Computed values

formula & space group & case & theory & remark & result \\
\hline
single nitrogen atom on an unsupported h-BN monolayer missing one boron atom & - & at its landing site & HSE06-D3(BJ) on r2SCAN+rVV10 geometries & - & theoretical gap between the highest occupied and lowest unoccupied states at Γ for a sheet supercell of 71 atoms 4.47 eV \\
H-terminated Si(001)-(2×1) with nonrebonded SB steps & - & reaction Cl(g) + H* → HCl(g) (abstraction by a radical) at a surface Si atom at a step's edge, A = 4.73 nm² per surface cell & HSE06-D3(BJ)//r2SCAN+rVV10 with a ωB97M-V cluster correction & not checked against measurements; other bonds change too & reaction energy after desorption of the gaseous product, relative to the separated reactants -1.00 eV; reaction energy ΔE, separated reactants → adsorbed products (before desorption) -1.19 eV; desorption energy of the gaseous product 0.19 eV \\
α-cristobalite SiO2(101) with 4.9 single silanols per nm² & - & band of the symmetric C-H stretch of CH3 bonded to C (one mode per cell) at the reacting site after the step O-H* + Si(nPr)(OMe)3 → O-Si(nPr)(OMe)2* + MeOH, 1.6 nm² cell & rev-vdW-DF2 & not checked against measurements; the product may have lower forms & infrared band strength per cell for out-of-plane polarisation 1.3 km/mol \\
4H-SiC & P6$_3$mc & B incorporated on the C sublattice (B$_{C}$), 4H polytype, charge 0, spin 1/2, on the quasi-cubic site of C, about C1 symmetry, nucleus: C with 4 Si at 1.87 to 1.90 Å, 3.15 Å from the atom with the most spin & HSE & - & ¹³C Fermi contact term a 2.35 MHz; ¹³C anisotropic hyperfine parameter b (A∥ = a + 2b) 2.77 MHz; integrated spin magnetization in the atom's Voronoi volume 0.022 electrons; s contribution to the site's PAW-sphere spin magnetisation 0.001 electrons; PAW-sphere p spin population of the atom 0.014 electrons \\
amorphous In-Ga oxide (In:Ga = 3:1) & - & O atom (neighbours Ga at 1.88 Å (which has 4 O), Ga at 1.94 Å (5 O), In at 2.12 Å (5 O); 2.93 Å from the defect) at an O vacancy (charge 0; the missing O was bonded to 3 In and 1 Ga; nearest metals Ga at 1.6 Å, In at 1.9 Å, In at 2.4 Å, In at 2.5 Å and In at 3.7 Å) & HSE06 ΔSCF on r2SCAN geometries & not checked against measurements; a learned potential made the glass & O 1s XPS binding energy shift vs. the mean over O atoms in the defect-free film 0.22 eV \\
the gas-phase dissociation C3H6⁺ → C2H3⁺ + CH3 & - & parent molecule: propene & ωB97M-V//ωB97X-D3(BJ) & not checked against measurements & ΔE of dissociation at 0 K 3.34 eV \\
bare Mo(110) against β-Si$_3$N$_4$(0001) with OH and NH densities of 6.0 and 6.0 nm⁻² & - & initial uptake of MoF6 with no inhibitor, precursor pressure at the surface 10 Pa & transition-state theory on optB88-vdW//r2SCAN+rVV10 (no better than guessing on published processes) & r2SCAN+rVV10 missed its lab check on sticking probabilities; first steps on ideal surfaces, not a film's selectivity; the slab has a lower form; this approach missed its lab check on selectivity; uptake on Mo(110) may be too high & log₁₀ of the uptake-rate ratio of Mo(110) to hydroxylated Si$_3$N$_4$ at 250 °C 8.1; log₁₀ of the uptake-rate ratio of Mo(110) to hydroxylated Si$_3$N$_4$ at 400 °C 7.2; log₁₀ of the uptake-rate ratio of Mo(110) to hydroxylated Si$_3$N$_4$ at 550 °C 6.5 \\
aminated monoclinic HfO2(001), with 3.8 bridging NH2 and 3.8 bridging OH per nm², after adsorbing 7.6 HCl per nm² & - & 1.05 nm² cell & r2SCAN+rVV10 & a rebuilt layer, which a real surface needn't reach; the starting surface has a lower form & mean net atomic charge (Bader) before modification, surface O that gains 1 added H neighbors -1.29 e; mean net atomic charge (Bader) after modification, surface O with 1 added H neighbours -1.31 e; mean d(O–Hf) of intact back bonds, pre-modification, surface O receiving 1 added H 2.000 Å; mean bond distance from surface O carrying 1 added H to its back-bonded Hf neighbors, intact bonds, after modification 2.141 Å \\
gaseous Hf(SH)2 & - & name: bis(sulfanyl)hafnium & ωB97M-V//ωB97X-D3(BJ) & - & Hf 6s component of the MO emptied upon vertical ionization 49 %; Hf 5d component of the MO emptied upon vertical ionization 42 %; contribution from outside the free atoms' occupied shells to the orbital emptied by vertical ionisation 5 %; root-mean-square radius of the orbital emptied on vertical ionisation 1.8 Å \\
the gas-phase reaction SnMe3(NEt2) → SnMe3(NHEt) + C2H4 & - & - & PBE0-D3(BJ) & - & absolute wavenumber of the transition state's imaginary normal mode 1084 cm⁻¹; R$_{TS}$(C-H) for bond breaking 1.679 Å; R$_{TS}$(N-C) for bond breaking 1.546 Å; length of the incipient N-H bond at the first-order saddle point 1.157 Å \\
gas-phase ligand exchange MoH2Cp2 + Al(CH3)3 → MoH(CH3)Cp2 + AlH(CH3)2 & - & - & ωB97M-V//ωB97X-D3(BJ) & not checked against measurements & Δ‡H at 298 K (singlet PES, referenced to separated reactants) 140.8 kJ mol⁻¹ \\
amorphous Al$_2$O$_3$ with 7.2 OH/nm² & - & reaction O-H* + MoF6 → O-MoF5* + HF at a full inhibitor layer of (dimethylamino)trimethylsilane (bound by SiMe3(NMe2) + H* → SiC3H9* + C2H7N; 2.7 per nm²), less one molecule per cell,, 1.11 nm² supercell, gas pressure 10 Pa & transition-state theory on HSE06-D3(BJ)//r2SCAN+rVV10 & not checked against measurements; one patch of a glass that a learned potential made; the slab has a lower form; with estimated vibrations & E$_a$(from adsorbed state, 400 °C) in the Arrhenius rate law 0.72 eV; lg(k/s⁻¹) for the reaction starting from the adsorbed state, 400 °C 7.9; log10 k$_r$ (reverse reaction, k$_r$ in s⁻¹) at 400 °C 2.7; log10 of the reactive sticking coefficient at 400 °C -3.3 \\